formula	space group	method	enthalpy of formation [eV per atom]
Gd2Lu3P4	R-3m	r²SCAN+rVV10	-1.6
Li$_4$PdN$_2$	Immm, No. 71	DFT-r2SCAN	-0.3
Th$_2$IrP$_2$	I4/mmm, No. 139	DFT-r2SCAN	-1.3
Mg$_2$PtAgIn$_2$	F222, No. 22	DFT-PBE	-0.3
MoSeBr	F$\bar{4}$3m, No. 216	HSE06+D3	-0.7
TlAsF$_6$	R$\bar{3}$m, No. 166	DFT-PBE	-2.1
KLiTe	P4/nmm	DFT-PBE	-1.1
Zr$_2$TiVO$_8$	I$\bar{4}$2m, No. 121	DFT-r2SCAN	-3.2
NaAg$_4$P$_2$	Cmmm, No. 65	r²SCAN+rVV10	-0.1
LuRuGe	Pnma	DFT-PBE	-0.7
LiH$_5$TeO$_6$	P1, No. 1	r²SCAN+rVV10	-1.2
Sm$_2$Bi	P$\bar{6}$2m, No. 189	DFT-r2SCAN	-0.8